DFT results

Q: What does DFT-r2SCAN give for magnesium at the Σ5 (310)[001] symmetric tilt grain boundary in fcc aluminum (substitutional at an Al site 1.3 Å from the GB plane, one solute per 1.01 nm²) (remark: this method missed its lab check)?
A: The energy of the segregated solute minus that of the solute on a substitutional site in bulk Al is 0.11 eV.

Task: estimate the DFT-r2SCAN result for Sc at the coincidence interface of Al(111) with Ti-terminated TiN(111) (one solute atom per 0.90 nm², matched at 13:12 surface cells, rotated by 16.1°, TiN strained by -1.7% and -1.7%) (remark: not checked against measurements; an idealized interface, with no sites tried inside the TiN).
Answer: segregation energy at the most stable site, relative to a substitutional site in bulk Al (negative = favorable segregation) -0.32 eV